Computed values

formula  case  method  remark  result
reaction Hf(CH3O)(MeCp)2(CH3)(NH)* + H* → Hf(CH3O)(MeCp)2(NH)* + CH4* on Hf/N-terminated HfN(100)  -  harmonic transition-state theory on rev-vdW-DF2  this method missed its lab check on barriers; a much lower path may exist  log10 k<sub>fwd</sub> (s⁻¹ per site, unit coverages) at 200 °C -9.5; log10 k<sub>fwd</sub> (s⁻¹ per site, unit coverages) at 300 °C -5.4; log10 k<sub>fwd</sub> (s⁻¹ per site, unit coverages) at 400 °C -2.6; 300 °C reverse rate constant per site at unit coverages, log10(k/s⁻¹) -13.3
thermal ALD of ZrAl3 on Al-terminated D023-ZrAl3(110) from ZrF4, then Al(CH3)3  doses: 10 Pa for 2 s then 100 Pa for 10 s, with 5 s purges  a mean-field microkinetic model on optB88-vdW//rev-vdW-DF2 (worse than guessing on published processes)  this model missed its lab check; saturation is unsure, as dense layers rebuild the surface; no growth of ZrAl3, with solid C favoured; that may be false, as this functional puts deposition too far uphill  net Al loading per cycle at T = 300 °C 0.00 atoms/nm²; net Zr loading per cycle at T = 300 °C 0.00 atoms/nm²